Formula; System; Functional; Remark; Result
normal near-interfacial Si-Si bond (N added) in SiO2-on-Si(001) model 2; 1.9 angstroms inside the silicon from interface 1; HISS; "one site in one model; not checked against measurements"; "energy released on binding a free N atom, with the defect in charge state 0 both before and after 5.70 eV; BE relative to gas-phase atomic N (E_C − E_F = 0 in Si, positive = favorable binding) 5.70 eV"
an O vacancy with added N near the interface of amorphous Al2O3 on bixbyite In2O3(001); 4.7 Å into the bixbyite In2O3 from interface 1; HISS; "one site in one model; the defect moves or rebonds away from this site; includes a wider rearrangement of the stack; not checked against measurements"; binding energy with respect to free atomic nitrogen for a mid-gap Fermi level in bixbyite-type In2O3 (positive means favourable) 2.03 eV